Computed values

C12H10Br2CdN2O4 [P-1, no. 2] by HSE06+D3 -> theoretical bandgap energy 3.27 eV
GaSe2 (gallium selenide) [P1, no. 1], +0.8% uniaxial strain along [100] by r2SCAN -> volume per atom 26.1 Å³/atom
CrFe3S6 (chromium iron sulfide) [R-3, no. 148] by N12 -> magnetic moment per atom 0.14 μ_B/atom
Y4CuAuZn2 [Pmm2], on the lattice of Y4CdAuZn2 by PBEsol -> electronic density of states near the Fermi level (within about 0.2 eV) 0.781 states/eV per atom